DFT results

HfO2/SiO2 on Si0.75Ge0.25(001) strained to Si, O atom (bonded to 1 Si at 1.62 Å and 1 Al at 1.70 Å with an angle of 139°; bonded to the added Al; at the Si0.75Ge0.25/SiO2 interface at the channel's upper face) at a Si dangling bond (backed by one Ge, one O and one Si) with Al in place of the Si (charge 0; 0.7 Å into the Si0.75Ge0.25 from the Si0.75Ge0.25/SiO2 interface at the channel's upper face) in a stack
functional: HSE06 ΔSCF
remark: atoms' shifts narrowly missed their lab check; one small model of the interface; the alloy is an ordered stand-in
O 1s core-level shift relative to the same atom in the defect-free structure: -0.65 eV

rutile GeO2 (P42/mnm), As on Ge's site next to As on Ge's site, charge 0, atom: O with 2 As at 1.77 to 2.14 Å and 1 Ge at 1.89 Å, 1.8 Å from the defect
functional: PBEsol ΔSCF on r2SCAN geometries
remark: such values missed their lab check
E_B(O 1s) − E_B(O 1s, perfect crystal): -0.39 eV

a-GaZnO (Ga:Zn = 1:2), O atom (neighbours Zn at 1.89 Å (which has 3 O), Zn at 1.95 Å (5 O), Zn at 1.98 Å (5 O); 3.06 Å from the defect) at interstitial H (charge -1; as H on metal; nearest metals Zn at 1.6 Å, Zn at 1.6 Å, Ga at 3.0 Å, Zn at 3.5 Å and Zn at 3.6 Å)
functional: LAK ΔSCF on r2SCAN geometries
remark: not checked against measurements; a learned potential made the glass; usually not the lowest form at this charge; includes a lasting rearrangement of the glass; without the cell's charged background, about 0.2 eV higher per unit of positive charge
O 1s core-level shift (CLS) from the mean O binding energy in the pristine film: -1.01 eV

amorphous In-Ga-Zn oxide (In:Ga:Zn = 1:3:2), O atom (neighbours Ga at 1.78 Å (which has 4 O), Zn at 1.91 Å (5 O), Zn at 1.93 Å (3 O); 2.75 Å from the defect) at an O vacancy holding one H (charge -1; as H on metal; the missing O was bonded to 2 Ga and 1 Zn; nearest metals Ga at 1.5 Å, Ga at 1.7 Å, Zn at 2.3 Å, Ga at 3.2 Å and Ga at 3.3 Å)
functional: LAK ΔSCF on r2SCAN geometries
remark: not checked against measurements; a learned potential made the glass; metals trap two of the electrons, and in HSE06 such forms are almost never as stable as charge +1; without the cell's charged background, about 0.2 eV higher per unit of positive charge
O 1s core-level shift (CLS) from the mean O binding energy in the pristine film: -0.49 eV

amorphous mixed oxide of indium, gallium and zinc in the atomic proportions 3:1:1, O atom (neighbours Ga at 1.91 Å (which has 4 O), In at 2.08 Å (4 O), In at 2.22 Å (5 O), In at 2.38 Å (6 O); 2.84 Å from the defect) at an O vacancy holding one H (charge +1; as H on metal; the missing O was bonded to 4 In; nearest metals In at 2.1 Å, In at 2.2 Å, In at 2.6 Å, In at 2.6 Å and In at 3.7 Å)
functional: HSE06 ΔSCF on r2SCAN geometries
remark: not checked against measurements; a learned potential made the glass; without the cell's charged background, about 0.2 eV higher per unit of positive charge
O 1s core-level shift (CLS) from the mean O binding energy in the pristine film: 0.88 eV

SiO₂ on polar GaN surfaces, O atom (bonded to 1 Si at 1.66 Å and 2 Ga at 1.93 to 2.02 Å; 2.9 Å from the defect's centre; 0.6 Å into the amorphous SiO2 from the interface at the Ga face (0001) of GaN) at an N vacancy with added F (charge +2; 1.4 Å into the GaN from the interface at the Ga face (0001) of GaN) in a stack
functional: PBEsol ΔSCF on HSE06 geometries
remark: atoms' shifts narrowly missed their lab check; one small model of the interface
ΔE_B(O 1s) referenced to the average line position inside the a-SiO₂ layer without the defect: 0.58 eV
O 1s initial-state shift with respect to the average binding energy in the interior of the amorphous SiO₂ without the defect: 1.94 eV
core-hole relaxation contribution to the O 1s chemical shift vs. the defect-free a-SiO₂ interior average: -1.36 eV

m-HfO₂(001) on a-SiO₂, O atom (bonded to 2 Si at 1.60 to 1.64 Å with an angle of 133°; 5.9 Å from the defect's centre; 2.5 Å into the amorphous SiO2 from the interface) at an O vacancy (charge 0; 3.4 Å into the amorphous SiO2 from the interface) in a stack
functional: r2SCAN ΔSCF on HSE06 geometries
remark: atoms' shifts narrowly missed their lab check; one small model of the interface; includes this model's interface dipole
E_B(O 1s) − mean E_B(O 1s, interior of defect-free monoclinic HfO₂): 1.49 eV

hydroxylated hexagonal La₂O₃(0001) (10.0 OH/nm²), surface O atom (bonded to H and 2 La, and to Si of the adsorbate; donating an H bond to O; 0.2 Å above the adsorbate-free surface's top heavy atom) beside the adsorbed product of the step O-H* + Si2Cl6 → O-Si(SiCl3)Cl2* + HCl (SiCl3 = trichlorosilyl), coverage 0.83 per nm²
functional: r2SCAN ΔSCF on r2SCAN+rVV10 geometries
remark: its lab check passed, but had no case like this; one of several forms of this termination; the surface is metastable, as it has a lower form; the substrate's O line converged slowly; the product may have lower forms; a little less sure, as it converged slowly
binding energy offset of the oxygen 1s photoemission peak from the substrate's own peak: 3.25 eV
O 1s final-state shift vs. the substrate line: 1.23 eV

amorphous mixed oxide of indium, gallium and zinc in the atomic proportions 1:1:2, O atom (of a hydroxyl; neighbours Ga at 1.85 Å (which has 4 O), Zn at 2.20 Å (4 O), In at 2.22 Å (5 O); H at 1.015 Å; 1.01 Å from the defect) at interstitial H (charge +1; as a hydroxyl; nearest metals Ga at 2.5 Å, In at 2.7 Å, Zn at 2.7 Å, Zn at 2.7 Å and Zn at 2.9 Å)
functional: HSE06 ΔSCF on r2SCAN geometries
remark: a learned potential made the glass; without the cell's charged background, about 0.2 eV higher per unit of positive charge
O 1s core-level shift (CLS) from the mean O binding energy in the pristine film: 1.53 eV

O-covered Ir(111) (0.25 ML, fcc sites, 2×2), O atom (bonded to C; one of 2 alike) of intact adsorbed CoCp(CO)2, coverage 0.98 per nm²
functional: RPBE ΔSCF on r2SCAN+rVV10 geometries
remark: not checked against measurements; at best metastable, as a reacted form is lower; a bond of the surface opens
E_B(O 1s) plus adsorbate-free surface work function, minus E_B of O bonded to C in gaseous CoCp(CO)2: -2.27 eV

amorphous mixed oxide of indium, gallium and zinc in the atomic proportions 3:2:1, O atom (of a hydroxyl; neighbours Ga at 1.95 Å (which has 4 O), In at 2.20 Å (5 O), In at 2.35 Å (6 O); H at 0.990 Å; 0.99 Å from the defect) at interstitial H (charge +1; as a hydroxyl; nearest metals Ga at 2.4 Å, In at 2.5 Å, In at 2.8 Å, In at 2.9 Å and In at 3.0 Å)
functional: LAK ΔSCF on r2SCAN geometries
remark: a learned potential made the glass; without the cell's charged background, about 0.2 eV higher per unit of positive charge
O 1s core-level shift (CLS) from the mean O binding energy in the pristine film: 2.20 eV

amorphous Ga-Zn oxide (Ga:Zn = 1:1), O atom (neighbours Ga at 1.90 Å (which has 4 O), Zn at 2.01 Å (4 O), Zn at 2.06 Å (4 O), Zn at 2.12 Å (4 O)), defect-free, quenched sample 8
functional: r2SCAN ΔSCF
remark: not checked against measurements; a learned potential made the glass
O 1s core-level shift (CLS) from the mean O binding energy in the pristine film: 0.31 eV

a-GaZnO (Ga:Zn = 5:1), O atom (neighbours Ga at 1.83 Å (which has 4 O), Ga at 1.92 Å (4 O), Zn at 1.98 Å (4 O); 2.48 Å from the defect) at an O vacancy holding one H (charge +1; as H on metal; the missing O was bonded to 3 Ga; nearest metals Ga at 1.8 Å, Ga at 2.3 Å, Ga at 3.1 Å, Zn at 3.1 Å and Ga at 3.5 Å)
functional: LAK ΔSCF on r2SCAN geometries
remark: not checked against measurements; a learned potential made the glass; without the cell's charged background, about 0.2 eV higher per unit of positive charge
O 1s core-level shift (CLS) from the mean O binding energy in the pristine film: 0.19 eV

a-Al₂O₃-coated a-InGaZnO₄, O atom (bonded to 1 H at 0.96 Å, 1 In at 2.14 Å and 1 Zn at 2.26 Å; bonded to the added H; 4.7 Å into the amorphous InGaZnO4 from the interface) at C on O's site with added H (charge +5; 2.7 Å into the amorphous InGaZnO4 from the interface) in a stack
functional: PBEsol ΔSCF on HSE06 geometries
remark: atoms' shifts narrowly missed their lab check; one small model of the interface; includes a wider rearrangement of the stack; atoms move off their sites
O 1s core-level shift relative to the same atom in the defect-free structure: 1.99 eV
initial-state contribution to the O 1s core-level shift relative to the same atom without the defect: 1.41 eV
core-hole screening contribution to the O 1s shift with respect to the same atom in the absence of the defect: 0.58 eV

amorphous mixed oxide of indium, gallium and zinc in the atomic proportions 5:1:6, O atom (neighbours Zn at 1.92 Å (which has 4 O), Zn at 1.96 Å (4 O), Zn at 2.08 Å (3 O), In at 2.16 Å (6 O); 2.92 Å from the defect) at an O vacancy holding one H (charge -1; as H on metal; the missing O was bonded to 1 In, 1 Ga and 2 Zn; nearest metals Ga at 1.5 Å, Zn at 1.9 Å, In at 2.0 Å, Zn at 2.7 Å and Zn at 2.8 Å)
functional: r2SCAN ΔSCF
remark: not checked against measurements; a learned potential made the glass; it may ionize in a larger cell; metals trap two of the electrons, and in HSE06 such forms are almost never as stable as charge +1; without the cell's charged background, about 0.2 eV higher per unit of positive charge
O 1s core-level shift (CLS) from the mean O binding energy in the pristine film: 0.37 eV

hydroxylated wurtzite ZnO(101̄0) slab with surface densities of 3.0 terminal OH, 3.0 bridging OH and 3.0 H₂O per nm², O atom (in C9H21O3Ti; bonded to C and Ti; accepting an H bond from O; one of 3 alike) of the adsorbed product of the step O-H* + Ti(OiPr)4 → O-Ti(OiPr)3* + iPrOH, coverage 0.75 per nm²
functional: PBEsol ΔSCF on r2SCAN+rVV10 geometries
remark: not checked against measurements; the product may have lower forms
core-level O 1s binding-energy shift relative to O bonded to C and Ti in gaseous Ti(OiPr)4: -0.59 eV